Simulation summary

RPBE ΔSCF on r2SCAN+rVV10 geometries run on bare (110) face of RuAl, surface Ru atom (bonded to 6 Al and 4 Ru, and to 2 C of the adsorbate; 0.2 Å above the adsorbate-free surface's top heavy atom) beside reacted MgCp2 (split into C5H5Mg (on Al and Ru) and C5H5 (on Ru)), adsorbate coverage of 1.00 per nm² (remark: its lab check passed, but had no case like this; other products may be lower) finished: core-level Ru 3d5/2 binding-energy shift (relative to the substrate's own line) = 0.30 eV
r2SCAN ΔSCF on r2SCAN+rVV10 geometries run on bare Ru(0001) surface, Ru atom (in C10H9Ru; bonded to 8 C, and to 3 Ru of the surface) of reacted RuCp2 (split into C10H9Ru (on Ru) and H (on Ru)), adsorbate coverage of 0.99 per nm² (remark: not checked against measurements; other products may be lower; less sure for a transition metal in a compound) finished: core-level Ru 3d5/2 binding-energy shift (relative to Ru bonded to 10 C in gaseous RuCp2, after adding the adsorbate-free surface's work function) = -0.65 eV, initial-state part of the Ru 3d5/2 shift (relative to Ru bonded to 10 C in gaseous RuCp2, after adding the adsorbate-free surface's work function) = 2.25 eV, final-state (screening) part of the Ru 3d5/2 shift (relative to Ru bonded to 10 C in gaseous RuCp2, after adding the adsorbate-free surface's work function) = -2.90 eV
PBEsol ΔSCF on r2SCAN+rVV10 geometries run on bare monoclinic HfO2(-111), Ru atom (bonded to 10 C) of intact adsorbed Ru(EtCp)2, coverage 0.76 per nm² (remark: not checked against measurements; less sure for a transition metal in a compound) finished: core-level Ru 3d5/2 binding-energy shift (relative to Ru bonded to 10 C in gaseous Ru(EtCp)2) = 0.07 eV
RPBE ΔSCF on r2SCAN+rVV10 geometries run on Ir(111) surface with a 1/4 ML (2×2) oxygen overlayer in fcc hollow sites, Ru atom (in C10H9Ru; bonded to 10 C) of the adsorbed product of the step RuCp2 → C10H9Ru* + H* (RuCp2 dissociates at a C-H bond of a ring), adsorbate coverage of 0.98 per nm² (remark: not checked against measurements; the product may have lower forms; less sure for a transition metal in a compound) finished: core-level Ru 3d5/2 binding-energy shift (relative to Ru bonded to 10 C in gaseous RuCp2, after adding the adsorbate-free surface's work function) = -0.27 eV